DFT results

Within r2SCAN meta-GGA, CaCl$_{5}$ISr$_{2}$ (Pca2$_{1}$) is found to have an ε$_{inf}$ of 3.06.
CuS$_{3}$ScSr (Cmcm) was studied in r2SCAN meta-GGA, where its ε$_{inf}$ equals 6.83, its lowest optical phonon frequency equals 69 cm^-1 and its ω$_{max}$(Γ) with LO–TO splitting equals 345 cm^-1.
Within r2SCAN meta-GGA, Na2MgSiS4 (C2) is found to have an ε$_{inf}$ of 3.73, a min ω$_{opt}$(Γ) of 75 cm^-1, an ω$_{max}$(Γ) with LO–TO splitting of 566 cm^-1 and a mean wavenumber of the polar vibrational modes of 102 cm^-1.
Within r2SCAN meta-GGA, beta-GaHO$_{2}$ is found to have an ε$_{inf}$ of 3.64.
CaNaSb (P6$_{3}$/mmc) was studied in r2SCAN meta-GGA, where its ε$_{inf}$ equals 8.78.
Ho$_{2}$MgO$_{6}$Ti (P2$_{1}$/m) was studied in r2SCAN meta-GGA, where its ε$_{inf}$ equals 4.53, its min ω$_{opt}$(Γ) equals 87 cm^-1, its ω$_{max}$(Γ) with LO–TO splitting equals 728 cm^-1 and its mean wavenumber of the polar vibrational modes equals 174 cm^-1.
NbNdO$_{4}$ (P2$_{1}$/c) was studied in r2SCAN meta-GGA, where its ε$_{inf}$ equals 4.87, its min ω$_{opt}$(Γ) equals 60 cm^-1, its ω$_{max}$(Γ) with LO–TO splitting equals 843 cm^-1 and its mean wavenumber of the polar vibrational modes equals 182 cm^-1.
LiBO2 (P21/c) was studied in r2SCAN meta-GGA, where its ε$_{inf}$ equals 2.50, its min ω$_{opt}$(Γ) equals 102 cm^-1, its ω$_{max}$(Γ) with LO–TO splitting equals 1603 cm^-1, its total width of the hyperbolic bands equals 748 cm^-1 and its lowest IR-active phonon frequency equals 347 cm^-1.
BrGeSbSe$_{2}$ (R3m) was studied in r2SCAN meta-GGA, where its ε$_{inf}$ equals 12.99.
Within HSE06+D3, Te$_{2}$W (P6$_{3}$/mmc) is found to have an ε$_{inf}$ of 15.39, a min ω$_{opt}$(Γ) of 35 cm^-1 and an ω$_{max}$(Γ) with LO–TO splitting of 264 cm^-1.
Within r2SCAN meta-GGA, InPS$_{4}$ (Pc) is found to have an ε$_{inf}$ of 5.46.
Within GGA-PBEsol, La$_{4}$O$_{15}$SrTi$_{4}$ (P321) is found to have an ε$_{inf}$ of 6.19, a min ω$_{opt}$(Γ) of 42 cm^-1, an ω$_{max}$(Γ) with LO–TO splitting of 787 cm^-1 and a mean wavenumber of the polar vibrational modes of 108 cm^-1.
Within r2SCAN meta-GGA, O$_{3}$PtSe (C2/m) is found to have an ε$_{inf}$ of 5.03.
Within r2SCAN meta-GGA, O$_{6}$RbSe$_{2}$Y (Pnma) is found to have an ε$_{inf}$ of 2.93, a min ω$_{opt}$(Γ) of 42 cm^-1 and an ω$_{max}$(Γ) with LO–TO splitting of 884 cm^-1.
InO(OH) (Pmn21) was studied in r2SCAN meta-GGA, where its ε$_{inf}$ equals 3.85, its min ω$_{opt}$(Γ) equals 106 cm^-1, its ω$_{max}$(Γ) with LO–TO splitting equals 2818 cm^-1 and its mean wavenumber of the polar vibrational modes equals 295 cm^-1.
Within r2SCAN meta-GGA, FOSc (R$\bar{3}$m) is found to have an ε$_{inf}$ of 3.69.